{"compound": "TiN(111), with a full layer of O in the places of the next N, and H on one O in three", "system": "surface Ti atom (bonded to 3 O, and to 3 F and Mo of the adsorbate; 1.0 Å above the adsorbate-free surface's top heavy atom) beside intact adsorbed MoF6, coverage 1.08 per nm²", "method": "r2SCAN ΔSCF on r2SCAN+rVV10 geometries", "remark": "its lab check passed, but had no case like this; an idealized termination; may be in another magnetic state; its calibration, in a metal, may not carry over; a bond of the surface opens", "core-level Ti 2p3/2 binding energy (from the Fermi level, calibrated to one measured line) [eV]": 454.67}
{"compound": "bare C54-TiSi2(001)", "system": "surface Ti atom (bonded to 8 Si, and to O of the adsorbate; level with the adsorbate-free surface's top heavy atom) beside intact adsorbed H2O, coverage 0.64 per nm²", "method": "PBEsol ΔSCF on r2SCAN+rVV10 geometries", "remark": "its lab check passed, but had no case like this; the thin slab distorts; the surface is metastable, as it has a lower form; its calibration, in a metal, may not carry over", "core-level Ti 2p3/2 binding energy (from the Fermi level, calibrated to one measured line) [eV]": 453.97}